Simulation summary

| compound | space group | case | functional | remark | result |
|---|---|---|---|---|---|
| cubic lanthana | - | Cl atom occupying an O lattice site (Cl_O), at the chemical potential limit most favorable to the defect | r2SCAN with HSE06 band edges | further charges may be stable | ΔH_f (E_F = E_VBM + E_g/2) -0.14 eV |
| trigonal BiGeTe3 | P-31m | (10-12) surface, outermost layer Te, subsurface BiGe, Te, Te and Te | r2SCAN+rVV10 | - | Δz of surface Te (positive away from the slab center) -0.21 Å |
| LaCuZnP2 | P3m1 | (10-12) surface, ending in P over LaCu, from the bulk band edges | DFT-HSE06 | - | EA 3.43 eV |
| orthorhombic Ge3O4 | Pbam | (010) surface, outermost layer Ge, subsurface O and O | DFT-r2SCAN | - | surface energy γ 0.19 J/m² |